Calculated properties

formula, space group, system, theory, remark, surface energy [J m-2]
(100) InPO4 surface, I-4, 5.2 Å slab, DFT-LDA, doubtful: it includes the strain energy of another functional's geometry, 0.4